Simulation summary

Task: estimate the r²SCAN result for Sc3Mn4Ge4 (space group Immm).
Answer: shear modulus 57 GPa and E 142 GPa

Q: What does r²SCAN give for Zn2PBr (space group I-42d)?
A: The shear modulus is 19 GPa and the E is 50 GPa.

Q: What does r2SCAN+rVV10 give for YNi2In (space group Pmma)?
A: The shear modulus is 50 GPa and the E is 128 GPa.

Task: estimate the r2SCAN+rVV10 result for MgInGaTe4 (space group I-4).
Answer: shear modulus 16 GPa and E 42 GPa

Q: What does r2SCAN+rVV10 give for KAg2Cl3 (space group P-3m1)?
A: The shear modulus is 9 GPa and the E is 26 GPa.

Q: What does r²SCAN give for SrV2O5 (space group Pmmn)?
A: The shear modulus is 46 GPa and the E is 113 GPa.

Task: estimate the r2SCAN+rVV10 result for Mg3HgTe4 (space group P-43m).
Answer: shear modulus 13 GPa and E 35 GPa

Task: estimate the r2SCAN+rVV10 result for InGaSeS2 (space group R3m).
Answer: shear modulus 22 GPa and E 56 GPa

Q: What does r²SCAN give for Na2O (space group Fm-3m)?
A: The shear modulus is 34.8 GPa and the E is 85.5 GPa.

Q: What does r²SCAN give for HfTi2N2 (space group R-3m)?
A: The shear modulus is 141 GPa and the E is 349 GPa.

Task: estimate the r²SCAN result for Nd2Co2Ga (space group Immm).
Answer: shear modulus 25 GPa and E 67 GPa

Q: What does r2SCAN+U give for MnPO4·H2O (space group C2/c)?
A: The shear modulus is 40 GPa and the E is 102 GPa.

Q: What does r²SCAN give for Ga(SH)S (space group Pna21)?
A: The shear modulus is 14 GPa and the E is 33 GPa.

Task: estimate the r²SCAN result for LiCaAsO4 (space group Pnma).
Answer: shear modulus 33 GPa and E 86 GPa

Q: What does r²SCAN give for Sr2ZrTiO6 (space group Fm-3m)?
A: The shear modulus is 105 GPa and the E is 263 GPa.

Task: estimate the r²SCAN result for TiSn7O16 (space group Immm).
Answer: shear modulus 100 GPa and E 259 GPa

Task: estimate the r²SCAN result for NaPt4Si3 (space group P4/mmm).
Answer: shear modulus 52 GPa and E 140 GPa

Task: estimate the r2SCAN+U+rVV10 result for CuSiO3 (space group Pmma).
Answer: shear modulus 32 GPa and E 82 GPa

Task: estimate the r2SCAN+U result for Cs2V5O13 (space group I4mm).
Answer: shear modulus 17 GPa and E 39 GPa

Task: estimate the r²SCAN result for Tb11Rh4Cd9 (space group Cmmm).
Answer: shear modulus 31.4 GPa and E 82 GPa

Task: estimate the r2SCAN+rVV10 result for InSe3 (space group P1).
Answer: shear modulus 9 GPa and E 24 GPa

Q: What does r²SCAN give for Mn3N (space group P6322)?
A: The shear modulus is 77 GPa and the E is 181 GPa.

Task: estimate the r²SCAN result for DyFeC2 (space group Amm2).
Answer: shear modulus 96 GPa and E 239 GPa

Task: estimate the r2SCAN+rVV10 result for SrSi6N8 (space group Imm2).
Answer: shear modulus 110 GPa and E 269 GPa